crystal	space group	functional	heat of formation [eV atom⁻¹]
Na6CeO5	Cmcm	r²SCAN	-2.00
BaSc2(SeO3)4	P-1	r2SCAN+rVV10	-2.04